Task: estimate the PBE result for MnRh4Al3 (Im-3m).
Answer: site magnetic moment (max.) 3.55 μB, μ_0M_s 0.00 T, Fermi-level spin polarization magnitude 0.0 % and min(E_non-FM) − EFM -32 meV per magnetic atom